* monoclinic Cu₂In in C2/c, (010) in-plane biaxial strain of +2.4%: PBEsol+D3(BJ) computed VBM–CBM gap 0.00 eV
* monoclinic CdClIMgO₂Pb in Cm: MS-B86bl computed VBM–CBM gap 3.16 eV